| crystal | space group | system | functional | volumetric change [%] |
|---|---|---|---|---|
| ordered In₀.₂Ga₀.₈Sb | R3m | at 4.5 GPa | r²SCAN | -7.200 |
| LaYV2O8 | I-4m2 | at 3 GPa | r²SCAN | -2.265 |
| AlAs₂In₃Sb₂ | P3m1 | at 2 GPa | r²SCAN | -3.527 |
| ordered Sn₀.₅Ge₀.₅ | P3m1 | at 1.5 GPa | r²SCAN | -2.697 |
| C₂Co₄CuFeSc₂ | I4/mmm | at 4 GPa | r²SCAN | -1.774 |
| NiAgIn4 | P4/mmm | at 3 GPa | r²SCAN | -3.640 |
| GaHf₂N | R3m | at 2.5 GPa | r²SCAN | -1.454 |
| N | Immm | at 6 GPa | r2SCAN+D3(BJ) | -32.00 |